Measurements on Zn2TiO4 (cubic inverse spinel, Fd-3m) find an optical gap of 3.44 eV (direct Tauc plot, phase assigned within multiphase powder, diffuse reflectance Tauc plot). hybrid DFT (HSE06) gives dizinc titanate [C2/m] a calculated smallest valence-to-conduction band separation at the same k-point of 4.05 eV.
r2SCAN+U gives O3-sodium cobalt oxide [R-3m] a ΔHf of -1.53 eV/atom.